DFT results

We ran HSE06 on As replacing Hf in monoclinic HfO2 [P21/c] (charge 0, spin 1/2, about C1 symmetry, nucleus: O with 3 Hf at 2.09 to 2.20 Å and 1 As at 2.40 Å, 2.4 Å from the atom with the most spin) (remark: this charge is never the stable one) and found that its ¹⁷O HFC principal value Aii (lowest in magnitude) is -17.9 MHz, its ¹⁷O HFC principal value Aii (second largest in magnitude) is -17.9 MHz, its largest-magnitude principal value of the ¹⁷O hyperfine tensor is -47.3 MHz and its core correction A1c to the ¹⁷O Fermi-contact hyperfine coupling is 7.72 MHz.

We ran HSE06 on the complex formed by an O interstitial and As replacing Si in low quartz (SiO2) (charge 0, spin 1/2, about C1 symmetry, nucleus: O with 1 Si at 1.61 Å and 1 As at 1.75 Å, 2.4 Å from the atom with the most spin) and found that its ¹⁷O HFC principal value Aii (lowest in magnitude) is 1.34 MHz, its ¹⁷O HFC principal value Aii (second largest in magnitude) is 2.05 MHz, its largest-magnitude principal value of the ¹⁷O hyperfine tensor is -18.4 MHz and its core correction A1c to the ¹⁷O Fermi-contact hyperfine coupling is 4.72 MHz.